| compound | space group | system | theory | remark | E$_{form}$ [eV] |
|---|---|---|---|---|---|
| Mo2SSeTe2 | P3m1 | neutral Te vacancy (site 4 of 4), 36-atom cell, from the pure elements | MACE-MPA-0 (machine-learned potential) | doubtful: it includes the strain energy of another functional's geometry | 1.68 |
| Ga$_{2}$AlP$_{2}$As | P3m1, No. 156 | neutral antisite phosphorus on the aluminum sublattice, 24-atom supercell, referenced to the pure elements | r²SCAN | doubtful | 3.20 |
| WMo3S6Se2 | P-6m2 | neutral W-on-Mo antisite (site 1 of 2), 36-atom cell, from the pure elements | LDA | doubtful: it includes the strain energy of another functional's geometry | 0.16 |
| Ge$_{3}$Si$_{3}$N$_{8}$ | C2, No. 5 | neutral nitrogen vacancy (site 3 of 4), 28-atom supercell, referenced to the pure elements | TPSS | doubtful: it includes the strain energy of another functional's geometry | 4.15 |
| SnGe3Se2Te2 | P1 | neutral Te vacancy (next to 5 Ge and 1 Sn), 32-atom cell, from the pure elements | GGA-PBEsol | doubtful | 2.15 |
| chalcopyrite ZnGeP$_{2}$ | - | neutral zinc vacancy, 32-atom supercell, referenced to the pure elements | PBE+D3 | - | 3.14 |
| β-Y2Si2O7 | C2/m | neutral O vacancy (site 2 of 3), 33-atom cell, from the pure elements | GGA-PBE | - | 5.58 |
| Ti$_{5}$Si$_{3}$C | P6$_{3}$/mcm, No. 193 | neutral antisite carbon on the silicon sublattice, 36-atom supercell, referenced to the pure elements | GGA-PBE | doubtful: it includes the strain energy of another functional's geometry | 1.84 |